{"compound": "Fe2Al", "space_group": "I4/mmm", "method": "HISS", "D(E) averaged from about 0.2 eV below to about 0.2 eV above E_F [states/eV per atom]": 0.207, "spin polarization P close to the Fermi level [%]": -0.20, "maximum local spin moment [Bohr magnetons]": 2.955}
{"compound": "Pd2AuBi", "space_group": "Fm-3m", "system": "(110) facet, 4.6 Å film", "method": "r2SCAN+SOC", "γ_surf [J m-2]": 0.78}
{"compound": "In7GaP7As", "space_group": "Pm", "system": "neutral In vacancy (site 4 of 7), 32-atom cell, from the pure elements", "method": "r2SCAN", "energy of formation [eV]": 4.06}
{"compound": "Mg4Au3Ga", "space_group": "P4/mmm", "system": "Sn_Ga, 1 in 4", "method": "BEEF-vdW", "remark": "doubtful: it includes the strain energy of another functional's geometry", "substitution energy [eV]": 0.22}
{"compound": "Sr2Ca2Mg", "space_group": "I4/mmm", "system": "(100) facet, 4.2 Å film", "method": "PBEsol", "vacuum work function [eV]": 2.82}
{"compound": "ordered CsBr0.6I0.4", "space_group": "C2/m", "method": "r2SCAN", "length of lattice vector a [Å]": 18.97, "unit-cell edge length b [Å]": 5.171, "c-axis length [Å]": 13.56}
{"compound": "Ge3PO4F3", "space_group": "P1", "system": "S_O (site 3 of 4), 12.5% S", "method": "PBEsol", "calculated widest DOS gap near the Fermi level E_F [eV]": 3.611, "calculated occupied-unoccupied gap [eV]": 3.611}
{"compound": "Ga4Al3N7", "space_group": "Cm", "system": "neutral Ga vacancy (site 4 of 4), 28-atom cell", "method": "TASK", "total magnetic moment per cell [Bohr magnetons]": 3, "maximum local spin moment [Bohr magnetons]": 0.553}
{"compound": "PdFeCl4", "space_group": "I-4", "system": "Cr_Fe, 1 in 4", "method": "r2SCAN+rVV10", "remark": "doubtful: the moment doesn't fit the electron count, so bands are partly filled on this k-mesh", "calculated occupied-unoccupied gap [eV]": 0.000}
{"compound": "Nb3N2", "space_group": "R-3c", "system": "(10-11) facet, 6.5 Å film", "method": "PBEsol", "vacuum work function [eV]": 3.38}
{"compound": "La3BiTe2", "space_group": "C2/m", "method": "HSE06", "calculated band gap E_g [eV]": 0.00}
{"compound": "Zr5Cu2Al", "space_group": "C2/m", "system": "Si substituting for Al, 1 in 4", "method": "r2SCAN+SOC", "D(E) averaged from about 0.4 eV below to about 0.4 eV above E_F [states/eV per atom]": 0.809}